Calculated properties

hexagonal TlAu3Ga2O6 [P63/mcm] by DFT-r2SCAN → bulk elastic modulus 150 GPa
orthorhombic KAlO2 [Pbca] by r2SCAN+rVV10 → bulk elastic modulus 75 GPa
tetragonal Sr3NdGe4O12 [P4/mmm] by r2SCAN+rVV10 → bulk elastic modulus 184 GPa
BaCaLa2O2F6 [P4mm] by DFT-r2SCAN → bulk elastic modulus 92 GPa
monoclinic NaSbSe2 [C2/c] by r2SCAN+rVV10 → bulk elastic modulus 27 GPa
RbInSb4 [C2] by r2SCAN+rVV10 → bulk elastic modulus 16 GPa
rhombohedral LaFe6Pd2TlSb24 [R-3] by DFT-r2SCAN → bulk elastic modulus 92 GPa
monoclinic SbAsSe3 [P21/c] by DFT-r2SCAN → bulk elastic modulus 13 GPa
orthorhombic Lu3AsSeS [Imm2] by r2SCAN+rVV10 → bulk elastic modulus 97 GPa
monoclinic Mg4CuAg3Sb4 [Cc] by DFT-r2SCAN → bulk elastic modulus 65 GPa
orthorhombic MgGa2O4 [Pnma] by DFT-r2SCAN → bulk elastic modulus 195 GPa [observed: MgGa2O4 (spinel, Fd-3m): bulk modulus = 192 GPa (single crystal, 298 K, calculated from measured stiffnesses)]
tetragonal Cu2MgGeTe4 [I-42m] by r2SCAN+rVV10 → bulk elastic modulus 53 GPa
tetragonal CsCu2Se2 [I4/mmm] by DFT-r2SCAN → bulk elastic modulus 37 GPa
tetragonal HgTaO3 [P-4c2] by DFT-r2SCAN → bulk elastic modulus 132 GPa
GaI [Cmcm] by r2SCAN+rVV10 → bulk elastic modulus 17 GPa
rhombohedral RuSi7 [R-3] by DFT-r2SCAN → bulk elastic modulus 133 GPa
Ca4Ta3NbN8 [R-3m] by DFT-r2SCAN → bulk elastic modulus 211 GPa
Ba2Si3O6(TeO3)2 [P213] by DFT-r2SCAN → bulk elastic modulus 79 GPa
ilmenite-type KSbO3 by DFT-r2SCAN → bulk elastic modulus 77 GPa
rhombohedral Ti3B2C2 [R-3m] by DFT-r2SCAN → bulk elastic modulus 256 GPa
Sc4Ti3O12 [P-1] by DFT-r2SCAN → bulk elastic modulus 188 GPa
monoclinic Ag2HgSiTe4 [Pc] by DFT-r2SCAN → bulk elastic modulus 42 GPa
hexagonal Mo5Si3C [P63/mcm] by DFT-r2SCAN → bulk elastic modulus 253 GPa
tetragonal InBP2 [I-42d] by r2SCAN+rVV10 → bulk elastic modulus 108 GPa
V4CN3 [P-6m2] by DFT-r2SCAN → bulk elastic modulus 336 GPa
orthorhombic Ba2OS [Pmmn] by r2SCAN+rVV10 → bulk elastic modulus 51 GPa
La4MgPd [F-43m] by DFT-PBEsol → bulk elastic modulus 43 GPa
Zr3TiN4 [C2/m] by DFT-r2SCAN → bulk elastic modulus 262 GPa
monoclinic MgSnVO3F3 [P21] by DFT-r2SCAN → bulk elastic modulus 150 GPa
monoclinic Ti2Ta2N5 [C2/m] by DFT-r2SCAN → bulk elastic modulus 274 GPa
LaPd3Se4 [Pm-3n] by DFT-r2SCAN → bulk elastic modulus 92 GPa
triclinic PdPo7O16 [P1] by DFT-r2SCAN → bulk elastic modulus 106 GPa